Computed values

- gas-phase reaction SeEtCl → SeCl + Et: CCSD(T)//PBE0-D3(BJ) ΔH$_{diss}$(298 K) of the bond 259.3 kJ mol⁻¹
- gas-phase reaction RhCp(CO)(PMe3) → RhCp(PMe3) + CO: PBE0-D3(BJ) (remark: not checked against measurements; a ground state's spin is unsure) ΔH$_{diss}$(298 K) of the bond 259.8 kJ mol⁻¹, ΔrS(298 K, 1 bar) 172 J/(mol K)
- gas-phase reaction NI3 → NI2 + I: ωB97M-V//PBE0-D3(BJ) (remark: not checked against measurements) ΔH$_{diss}$(298 K) of the bond 89.8 kJ mol⁻¹, reaction Gibbs free energy at 298 K and 1 bar 49 kJ mol⁻¹, reaction Gibbs free energy at 500 K and 1 bar 21 kJ mol⁻¹, reaction Gibbs free energy at 700 K and 1 bar -7 kJ mol⁻¹
- gas-phase reaction Hf(MeCp)(OEt)3 → Hf(MeCp)(OEt)2 + OEt: ωB97M-V//PBE0-D3(BJ) (remark: not checked against measurements) ΔH$_{diss}$(298 K) of the bond 466.7 kJ mol⁻¹, reaction Gibbs free energy at 298 K and 1 bar 407 kJ mol⁻¹, reaction Gibbs free energy at 500 K and 1 bar 365 kJ mol⁻¹, reaction Gibbs free energy at 700 K and 1 bar 323 kJ mol⁻¹
- gas-phase reaction Mo(SiH3)F5 → MoF5 + SiH3: PBE0-D3(BJ) (remark: not checked against measurements) ΔH$_{diss}$(298 K) of the bond 91.0 kJ mol⁻¹, ΔrS(298 K, 1 bar) 173 J/(mol K)
- gas-phase reaction SnMe3(OCH2CF3) → SnMe3 + OCH2CF3: ωB97M-V//PBE0-D3(BJ) in PySCF (remark: not checked against measurements) ΔH$_{diss}$(298 K) of the bond 363.4 kJ mol⁻¹
- gas-phase reaction Co(acac)(cod) → Co(acac) + cod, acac: acetylacetonato, cod: 1,5-cyclooctadiene: r2SCAN-D4//PBE0-D3(BJ) (remark: not checked against measurements; the functionals disagree widely; a ground state's spin is unsure) ΔH$_{diss}$(298 K) of the bond 246.1 kJ mol⁻¹
- gas-phase reaction Sn(NMe2)2 → Sn(NMe2) + NMe2: r2SCAN-D4//PBE0-D3(BJ) (remark: not checked against measurements) ΔH$_{diss}$(298 K) of the bond 229.8 kJ mol⁻¹
- the gas-phase reaction AsMe2Et → AsMe2 + Et: ωB97M-V//PBE0-D3(BJ) ΔH$_{diss}$(298 K) of the bond 258.2 kJ mol⁻¹, reaction Gibbs free energy at 298 K and 1 bar 203 kJ mol⁻¹, reaction Gibbs free energy at 500 K and 1 bar 165 kJ mol⁻¹, reaction Gibbs free energy at 700 K and 1 bar 128 kJ mol⁻¹
- the gas-phase reaction VEt4 → VEt3 + Et: ωB97M-V//PBE0-D3(BJ) ΔH$_{diss}$(298 K) of the bond 185.6 kJ mol⁻¹, reaction Gibbs free energy at 298 K and 1 bar 130 kJ mol⁻¹, reaction Gibbs free energy at 500 K and 1 bar 90 kJ mol⁻¹, reaction Gibbs free energy at 700 K and 1 bar 51 kJ mol⁻¹
- gas-phase reaction BH2(SiH3) → BH2 + SiH3: CCSD(T)//PBE0-D3(BJ) (remark: not checked against measurements) ΔH$_{diss}$(298 K) of the bond 355.7 kJ mol⁻¹
- gas-phase reaction AuCl(NCMe) → AuCl + MeCN, NCMe: acetonitrile: ωB97M(2)//PBE0-D3(BJ) (remark: this method missed its lab check) ΔH$_{diss}$(298 K) of the bond 181.7 kJ mol⁻¹